Formula	Space group	Case	Theory	Remark	M_tot per cell [Bohr magnetons]	max. atomic spin moment ms [Bohr magnetons]
graphite (carbon)	P6₃/mmc	N(C) (site 1 of 2), 3.57% N	DFT-LDA	doubtful	0.124	0.012
cubic ordered Al₀.₇₅Ga₀.₂₅N	Pm-3m	neutral V(Al), 32-atom cell	GGA-PBEsol	doubtful: the moment doesn't fit the electron count, so bands are partly filled on this k-mesh	0.700	0.041
trigonal TiSiC₂	P3m1	vanadium atom occupying a Si lattice site (site 2 of 2), under +2% of biaxial strain in the (0001) plane (on the ordered crystal's own axes), 25% V	HSE	doubtful	0.440	0.433
orthorhombic CuBiSCl₂	Cmcm	Sn(Bi), 16.7% Sn	rSCAN	doubtful: differences from other cells or methods may come from unequal k-meshes, smearings or other settings	0.000	0.000
Ge2SSe	-	neutral Ge-on-S antisite in a sheet, 36-atom cell	DFT-LDA	doubtful: the moment doesn't fit the electron count, so bands are partly filled on this k-mesh	1.435	0.232
orthorhombic ordered Ge₀.₅Si₀.₅O₂	C222₁	N(O) (site 1 of 2), 1 in 16	r²SCAN	-	1	0.570
AlBN2	Pmc21	Pb substituting for Al, 1 in 8	r²SCAN	-	1	0.194
LuTlPI	-	S(I) in a sheet, 25% S	TPSS	doubtful	0.000	0.000
cubic trigermanium tetranitride	I-43d	neutral V(N), 28-atom cell	GGA-PBEsol	-	0.926	0.068
monoclinic GeSiN₂O	Cc	Al(Ge), 25% Al	r²SCAN	-	1	0.201
tetragonal K₃TaO₈	I-42m	Hf(Ta), 1 in 4	AM05	-	1	0.100
monoclinic Sr₂HfSnO₆	C2/m	F(O) (3-fold site), 4.17% F	WC	doubtful	0.108	0.036